Simulation summary

HfCl4 + HCOOH → Hf(HCOO)Cl3 + HCl (gas-phase protonolysis)
functional: transition-state theory with Eckart tunneling on PW6B95-D3(BJ)//ωB97X-D3(BJ)
remark: the same calculation in ωB97M-V missed its lab check on rates
base-10 logarithm of the limiting high-pressure rate constant k_∞ in cm³ molecule⁻¹ s⁻¹ at 100 °C: -15.5
base-10 logarithm of the limiting high-pressure rate constant k_∞ in cm³ molecule⁻¹ s⁻¹ at 200 °C: -15.1
base-10 logarithm of the limiting high-pressure rate constant k_∞ in cm³ molecule⁻¹ s⁻¹ at 300 °C: -14.8
base-10 logarithm of the limiting high-pressure rate constant k_∞ in cm³ molecule⁻¹ s⁻¹ at 400 °C: -14.6

oxygen atom transfer between MoCl4 and N2O to give MoOCl4 and N2 in the gas phase
functional: transition-state theory with Eckart tunneling on PBE0-D3(BJ)//ωB97X-D3(BJ)
remark: the same calculation in ωB97M-V missed its lab check on rates; spin-contaminated; needs a change of spin, so may be far slower
log10 of the high-pressure-limit rate constant (cm³ molecule⁻¹ s⁻¹) for the singlet pathway at 100 °C: -32.5
log10 of the high-pressure-limit rate constant (cm³ molecule⁻¹ s⁻¹) for the singlet pathway at 200 °C: -28.5
log10 of the high-pressure-limit rate constant (cm³ molecule⁻¹ s⁻¹) for the singlet pathway at 300 °C: -25.9
log10 of the high-pressure-limit rate constant (cm³ molecule⁻¹ s⁻¹) for the singlet pathway at 400 °C: -23.9

gas-phase reaction CH3CH2SH + cyclo[OSiH2OSiH2] → CH3CH2SSiH2OSiH2OH, second reactant: a molecular model of a siloxane ring of two Si; surface modeled: silica
functional: transition-state theory with Eckart tunneling on CCSD(T)//ωB97X-D3(BJ)
remark: not checked against measurements
base-10 logarithm of the limiting high-pressure rate constant k_∞ in cm³ molecule⁻¹ s⁻¹ at 100 °C: -26.8
base-10 logarithm of the limiting high-pressure rate constant k_∞ in cm³ molecule⁻¹ s⁻¹ at 200 °C: -24.2
base-10 logarithm of the limiting high-pressure rate constant k_∞ in cm³ molecule⁻¹ s⁻¹ at 300 °C: -22.5
base-10 logarithm of the limiting high-pressure rate constant k_∞ in cm³ molecule⁻¹ s⁻¹ at 400 °C: -21.3

gas-phase protolysis CoCp2 + N2H4 → Co(NH2NH)Cp + CpH
functional: transition-state theory with Eckart tunneling on PBE0-D3(BJ)//ωB97X-D3(BJ)
remark: the same calculation in ωB97M-V missed its lab check on rates
base-10 logarithm of the limiting high-pressure rate constant k_∞ in cm³ molecule⁻¹ s⁻¹ at 100 °C: -29.3
base-10 logarithm of the limiting high-pressure rate constant k_∞ in cm³ molecule⁻¹ s⁻¹ at 200 °C: -26.1
base-10 logarithm of the limiting high-pressure rate constant k_∞ in cm³ molecule⁻¹ s⁻¹ at 300 °C: -23.9
base-10 logarithm of the limiting high-pressure rate constant k_∞ in cm³ molecule⁻¹ s⁻¹ at 400 °C: -22.4

homogeneous gas reaction CoCl2 + H → CoCl + HCl (abstraction by H)
functional: transition-state theory with Eckart tunneling on ωB97M-V//ωB97X-D3(BJ)
remark: not checked against measurements; in ωB97M-V at 300 °C it's limited by collisions, so only an upper bound; overstated, as the saddle lies below the reactants
base-10 logarithm of the limiting high-pressure rate constant k_∞ in cm³ molecule⁻¹ s⁻¹ at 100 °C: -8.7
base-10 logarithm of the limiting high-pressure rate constant k_∞ in cm³ molecule⁻¹ s⁻¹ at 200 °C: -8.6
base-10 logarithm of the limiting high-pressure rate constant k_∞ in cm³ molecule⁻¹ s⁻¹ at 300 °C: -8.6
base-10 logarithm of the limiting high-pressure rate constant k_∞ in cm³ molecule⁻¹ s⁻¹ at 400 °C: -8.5

gas-phase silylation Ru(C2H5)Cp(CO)2 + SiHCl3 → Ru(SiCl3)Cp(CO)2 + C2H6
functional: transition-state theory with Eckart tunneling on PW6B95-D3(BJ)//ωB97X-D3(BJ)
remark: not checked against measurements; part of the path wasn't followed, so the barrier may be higher
base-10 logarithm of the limiting high-pressure rate constant k_∞ in cm³ molecule⁻¹ s⁻¹ at 100 °C: -36.5
base-10 logarithm of the limiting high-pressure rate constant k_∞ in cm³ molecule⁻¹ s⁻¹ at 200 °C: -32.0
base-10 logarithm of the limiting high-pressure rate constant k_∞ in cm³ molecule⁻¹ s⁻¹ at 300 °C: -29.1
base-10 logarithm of the limiting high-pressure rate constant k_∞ in cm³ molecule⁻¹ s⁻¹ at 400 °C: -27.0

gas-phase silylation Cu(Me-amd) + SiH4 → Cu(SiH3) + HMe-amd, HMe-amd: N,N'-dimethylacetamidine, Me-amd: N,N'-dimethylacetamidinate
functional: transition-state theory with Eckart tunneling on PW6B95-D3(BJ)//ωB97X-D3(BJ)
remark: not checked against measurements; overstated, as the saddle lies below the reactants; the pair may be trapped as a complex
base-10 logarithm of the limiting high-pressure rate constant k_∞ in cm³ molecule⁻¹ s⁻¹ at 100 °C: -12.3
base-10 logarithm of the limiting high-pressure rate constant k_∞ in cm³ molecule⁻¹ s⁻¹ at 200 °C: -12.6
base-10 logarithm of the limiting high-pressure rate constant k_∞ in cm³ molecule⁻¹ s⁻¹ at 300 °C: -12.7
base-10 logarithm of the limiting high-pressure rate constant k_∞ in cm³ molecule⁻¹ s⁻¹ at 400 °C: -12.8

reaction SiHCl3(g) + Si2H6(g) → SiH3SiCl3(g) + SiH4(g)
functional: transition-state theory with Eckart tunneling on PBE0-D3(BJ)//ωB97X-D3(BJ)
remark: not checked against measurements
base-10 logarithm of the limiting high-pressure rate constant k_∞ in cm³ molecule⁻¹ s⁻¹ at 100 °C: -47.9
base-10 logarithm of the limiting high-pressure rate constant k_∞ in cm³ molecule⁻¹ s⁻¹ at 200 °C: -40.9
base-10 logarithm of the limiting high-pressure rate constant k_∞ in cm³ molecule⁻¹ s⁻¹ at 300 °C: -36.3
base-10 logarithm of the limiting high-pressure rate constant k_∞ in cm³ molecule⁻¹ s⁻¹ at 400 °C: -33.0

TaF5 + CH3OH → Ta(CH3O)F4 + HF (gas-phase protonolysis)
functional: transition-state theory with Eckart tunneling on r²SCAN-D4//ωB97X-D3(BJ)
remark: the same calculation in ωB97M-V missed its lab check on rates; overstated, as the saddle lies below the reactants
base-10 logarithm of the limiting high-pressure rate constant k_∞ in cm³ molecule⁻¹ s⁻¹ at 100 °C: -12.2
base-10 logarithm of the limiting high-pressure rate constant k_∞ in cm³ molecule⁻¹ s⁻¹ at 200 °C: -12.5
base-10 logarithm of the limiting high-pressure rate constant k_∞ in cm³ molecule⁻¹ s⁻¹ at 300 °C: -12.7
base-10 logarithm of the limiting high-pressure rate constant k_∞ in cm³ molecule⁻¹ s⁻¹ at 400 °C: -12.8

Ga(C2H5)3 + HCl → Ga(C2H5)2Cl + C2H6 (gas-phase protonolysis)
functional: transition-state theory with Eckart tunneling on PBE0-D3(BJ)//ωB97X-D3(BJ)
remark: the same calculation in ωB97M-V missed its lab check on rates
base-10 logarithm of the limiting high-pressure rate constant k_∞ in cm³ molecule⁻¹ s⁻¹ at 100 °C: -13.5
base-10 logarithm of the limiting high-pressure rate constant k_∞ in cm³ molecule⁻¹ s⁻¹ at 200 °C: -13.4
base-10 logarithm of the limiting high-pressure rate constant k_∞ in cm³ molecule⁻¹ s⁻¹ at 300 °C: -13.3
base-10 logarithm of the limiting high-pressure rate constant k_∞ in cm³ molecule⁻¹ s⁻¹ at 400 °C: -13.2

the gas-phase ligand exchange WOCl4 + Al(C2H5)3 → WO(C2H5)Cl3 + Al(C2H5)2Cl
functional: transition-state theory with Eckart tunneling on r²SCAN-D4//ωB97X-D3(BJ)
remark: not checked against measurements; overstated, as the saddle lies below the reactants
base-10 logarithm of the limiting high-pressure rate constant k_∞ in cm³ molecule⁻¹ s⁻¹ at 100 °C: -14.6
base-10 logarithm of the limiting high-pressure rate constant k_∞ in cm³ molecule⁻¹ s⁻¹ at 200 °C: -14.9
base-10 logarithm of the limiting high-pressure rate constant k_∞ in cm³ molecule⁻¹ s⁻¹ at 300 °C: -15.1
base-10 logarithm of the limiting high-pressure rate constant k_∞ in cm³ molecule⁻¹ s⁻¹ at 400 °C: -15.1

formation of W(CH3O)(OH)F4 from WOF4 and CH3OH via gas-phase addition
functional: transition-state theory with Eckart tunneling on r²SCAN-D4//ωB97X-D3(BJ) (ωB97X-V for some structures)
remark: not checked against measurements; may be far slower at low pressure
base-10 logarithm of the limiting high-pressure rate constant k_∞ in cm³ molecule⁻¹ s⁻¹ at 100 °C: -17.8
base-10 logarithm of the limiting high-pressure rate constant k_∞ in cm³ molecule⁻¹ s⁻¹ at 200 °C: -17.1
base-10 logarithm of the limiting high-pressure rate constant k_∞ in cm³ molecule⁻¹ s⁻¹ at 300 °C: -16.6
base-10 logarithm of the limiting high-pressure rate constant k_∞ in cm³ molecule⁻¹ s⁻¹ at 400 °C: -16.2

gas-phase reaction Si(OCH3)3(CH2CH2CH3) + Si(OH)(NH2)3 → Si(NH2)3(OSi(OCH3)2(CH2CH2CH3)) + CH3OH, second reactant: a molecular model of a silanol on nitride; surface modeled: silicon nitride
functional: transition-state theory with Eckart tunneling on r²SCAN-D4//ωB97X-D3(BJ)
remark: not checked against measurements
base-10 logarithm of the limiting high-pressure rate constant k_∞ in cm³ molecule⁻¹ s⁻¹ at 100 °C: -26.8
base-10 logarithm of the limiting high-pressure rate constant k_∞ in cm³ molecule⁻¹ s⁻¹ at 200 °C: -24.9
base-10 logarithm of the limiting high-pressure rate constant k_∞ in cm³ molecule⁻¹ s⁻¹ at 300 °C: -23.6
base-10 logarithm of the limiting high-pressure rate constant k_∞ in cm³ molecule⁻¹ s⁻¹ at 400 °C: -22.6

the gas-phase protolysis SiHCl3 + HCl → SiCl4 + H2
functional: transition-state theory with Eckart tunneling on r²SCAN-D4//ωB97X-D3(BJ)
remark: the same calculation in ωB97M-V missed its lab check on rates
base-10 logarithm of the limiting high-pressure rate constant k_∞ in cm³ molecule⁻¹ s⁻¹ at 100 °C: -34.8
base-10 logarithm of the limiting high-pressure rate constant k_∞ in cm³ molecule⁻¹ s⁻¹ at 200 °C: -30.2
base-10 logarithm of the limiting high-pressure rate constant k_∞ in cm³ molecule⁻¹ s⁻¹ at 300 °C: -27.2
base-10 logarithm of the limiting high-pressure rate constant k_∞ in cm³ molecule⁻¹ s⁻¹ at 400 °C: -25.0

gas-phase reaction Si(CH3)3(N(CH3)2) + C6H5OH → Si(CH3)3(OC6H5) + HN(CH3)2, second reactant: a molecular model of a phenolic hydroxyl; surface modeled: an oxidised carbon mask, or a resist
functional: transition-state theory with Eckart tunneling on ωB97M-V//ωB97X-D3(BJ)
remark: not checked against measurements; part of the path wasn't followed, so the barrier may be higher
base-10 logarithm of the limiting high-pressure rate constant k_∞ in cm³ molecule⁻¹ s⁻¹ at 100 °C: -23.2
base-10 logarithm of the limiting high-pressure rate constant k_∞ in cm³ molecule⁻¹ s⁻¹ at 200 °C: -21.8
base-10 logarithm of the limiting high-pressure rate constant k_∞ in cm³ molecule⁻¹ s⁻¹ at 300 °C: -20.9
base-10 logarithm of the limiting high-pressure rate constant k_∞ in cm³ molecule⁻¹ s⁻¹ at 400 °C: -20.2

the gas-phase abstraction AlF3 + SiH3 → AlF2 + SiH3F
functional: transition-state theory with Eckart tunneling on ωB97M-V//ωB97X-D3(BJ)
base-10 logarithm of the limiting high-pressure rate constant k_∞ in cm³ molecule⁻¹ s⁻¹ at 100 °C: -15.1
base-10 logarithm of the limiting high-pressure rate constant k_∞ in cm³ molecule⁻¹ s⁻¹ at 200 °C: -14.6
base-10 logarithm of the limiting high-pressure rate constant k_∞ in cm³ molecule⁻¹ s⁻¹ at 300 °C: -14.2
base-10 logarithm of the limiting high-pressure rate constant k_∞ in cm³ molecule⁻¹ s⁻¹ at 400 °C: -13.9